{"formula": "PdIn", "sg": "Pm-3m", "case": "+1.6% uniaxial strain along [110]", "xc": "DFT-HSE06", "N(E) within ~0.2 eV of EF [states/eV per atom]": 0.265, "mean carrier speed at the Fermi energy [10⁵ m/s]": 12.96, "E(ε) − E(0) [meV per atom]": 2.059, "uniaxial tensile stress (negative in compression) [GPa]": 1.943}
{"formula": "HfO2", "sg": "P42/nmc", "case": "+3% biaxial strain in the (110) plane, other dimensions held", "expt.": "unstrained HfO2 (phase not stated): smallest direct gap 5.9 eV", "xc": "GLLB-SC", "calculated Eg^dir [eV]": 7.795}
{"formula": "GeO8PbSi2", "sg": "#71", "xc": "DFT-PBEsol", "average volume per atom [Å^3/atom]": 9.7}
{"formula": "Pd7Au", "sg": "Fm-3m", "xc": "DFT-r2SCAN", "remark": "without LO-TO splitting", "ω_max(Γ) [cm^-1]": 216}
{"formula": "Hg2SeTe", "sg": "#160", "xc": "HISS", "calculated band gap [eV]": 0.00}
{"formula": "Ca2CuN2", "sg": "I4/mmm", "xc": "DFT-r2SCAN", "N(E) within ~0.2 eV of EF [states/eV per atom]": 0.686, "polarization-averaged intraband plasma energy [eV]": 2.675, "ħω_p,ab [eV]": 2.775, "Drude plasma frequency for light polarized along c [eV]": 2.461, "ρ0λ averaged over transport directions [10⁻¹⁶ Ω m²]": 18.08, "(ρλ)_ab [10⁻¹⁶ Ω m²]": 17.41}
{"formula": "BaN2Ti", "sg": "#122", "xc": "DFT-PBEsol", "directionally averaged hole effective mass (harmonic mean) [mₑ]": 0.684, "Voigt–Reuss–Hill shear modulus [GPa]": 34.06, "VRH Young's modulus [GPa]": 91.95, "C11 [GPa]": 200.9, "C12 [GPa]": 73.33}
{"formula": "CaHgF4", "sg": "P4/mmm", "xc": "HSE12s", "calculated band gap [eV]": 4.86}
{"formula": "AlCaCu", "sg": "#129", "case": "on the lattice of CaPtAl", "xc": "DFT-r2SCAN", "N(E) within ~0.2 eV of EF [states/eV per atom]": 0.480, "polarization-averaged intraband plasma energy [eV]": 5.348, "ħω_p,ab [eV]": 6.200, "Drude plasma frequency for light polarized along c [eV]": 2.985, "ρ0λ averaged over transport directions [10⁻¹⁶ Ω m²]": 12.39, "(ρλ)_ab [10⁻¹⁶ Ω m²]": 9.510}
{"formula": "AgAuIn", "sg": "#166", "xc": "DFT-r2SCAN", "enthalpy of formation [eV atom⁻¹]": -0.11}
{"formula": "Cu2LaLuO2Se2", "sg": "#99", "case": "-2% biaxial strain in the (100) plane", "xc": "DFT-r2SCAN", "average volume per atom [Å^3/atom]": 16.5}
{"formula": "CsLiCuAgBr4", "sg": "C2", "xc": "PBE0", "Voigt–Reuss–Hill shear modulus [GPa]": 3.05, "VRH Young's modulus [GPa]": 8.10, "ω_max(Γ) of the simulation cell [cm^-1]": 303.8, "CsLiCu2Br4–CsLiAg2Br4 mixing energy (I222 endmembers as reference) [meV per atom]": 0.975, "Voigt-Reuss-Hill Poisson ratio ν_VRH": 0.327, "aggregate compressional wave velocity VP [km/s]": 1.763}
{"formula": "TiW3", "sg": "#123", "xc": "EAM (force field)", "softest optical mode frequency at q = 0 (negative if unstable) [cm^-1]": 118.4}
{"formula": "HfMgSc2", "sg": "#123", "xc": "DFT-r2SCAN", "enthalpy of formation [eV atom⁻¹]": -0.04}
{"formula": "PdTa", "sg": "#129", "case": "-3% biaxial strain in the (001) plane", "xc": "HISS", "calculated band gap [eV]": 0.00}
{"formula": "Al2Ir", "sg": "#71", "case": "on the lattice of NiAl2", "xc": "r2SCAN-L", "N(E) within ~0.2 eV of EF [states/eV per atom]": 0.310, "mean carrier speed at the Fermi energy [10⁵ m/s]": 5.610}
{"formula": "K2PdH2", "sg": "I4/mmm", "xc": "DFT (LDA)", "average volume per atom [Å^3/atom]": 18.6}
{"formula": "Pb5SSe4", "sg": "#12", "xc": "PET-MAD-S 1.6 (machine-learned potential)", "enthalpy of formation [eV atom⁻¹]": -0.69}
{"formula": "1T-tantalum ditelluride", "sg": "#164", "xc": "rev-vdW-DF2", "remark": "without LO-TO splitting", "ω_max(Γ) [cm^-1]": 210}
{"formula": "In2NPt6", "sg": "#225", "xc": "HISS", "remark": "without LO-TO splitting", "ω_max(Γ) [cm^-1]": 392}
{"formula": "Cr4Ga", "sg": "#87", "xc": "DFT (LDA)", "remark": "without LO-TO splitting", "ω_max(Γ) [cm^-1]": 351}
{"formula": "BiF4K", "sg": "#141", "xc": "SevenNet-l3i5 (machine-learned potential)", "C44 [GPa]": 22.27, "Voigt-Reuss-Hill Poisson ratio ν_VRH": 0.321, "aggregate compressional wave velocity VP [km/s]": 4.021, "polycrystalline transverse sound velocity [km/s]": 2.065, "Debye characteristic temperature from elastic data [K]": 269.4}
{"formula": "CaCd2Te5Zn2", "sg": "#160", "case": "+1.5% uniaxial strain along [0001], other dimensions held", "xc": "DFT-HSE06", "calculated Eg^dir [eV]": 1.518, "E(ε) − E(0) [meV per atom]": 1.736, "uniaxial tensile stress (negative in compression) [GPa]": 1.072}
{"formula": "AuNi5", "sg": "#123", "xc": "EAM (force field)", "compression modulus [GPa]": 151}
{"formula": "Al5CuZr", "sg": "#123", "xc": "DFT-PBEsol", "average volume per atom [Å^3/atom]": 16.5}
{"formula": "In5PSb4", "sg": "#160", "case": "+3% biaxial strain in the (0001) plane", "xc": "HISS", "calculated band gap [eV]": 0.22}
{"formula": "SSe3Ta4Zr4", "sg": "#107", "xc": "vdW-DF3-opt2", "enthalpy of formation [eV atom⁻¹]": -0.91}
{"formula": "Hf2TaZr", "sg": "#225", "xc": "DFT (LDA)", "enthalpy of formation [eV atom⁻¹]": 0.14}
{"formula": "AlCuNiTi", "sg": "#186", "xc": "EAM (force field)", "Voigt–Reuss–Hill shear modulus [GPa]": 21.49, "VRH Young's modulus [GPa]": 59.05, "C11 [GPa]": 111.1, "C12 [GPa]": 81.91, "C13 [GPa]": 43.39, "C33 [GPa]": 144.9}
{"formula": "Br3PSr3", "sg": "#221", "xc": "DFT-r2SCAN", "remark": "without LO-TO splitting", "ω_max(Γ) [cm^-1]": 195}
{"formula": "AgInS3Zn", "sg": "#8", "xc": "PET-OMat-S (machine-learned potential)", "softest optical mode frequency at q = 0 (negative if unstable) [cm^-1]": 36.92}
{"formula": "CsIrSe2", "sg": "P63/mmc", "xc": "DFT (LDA)", "directionally averaged hole effective mass (harmonic mean) [mₑ]": 0.654}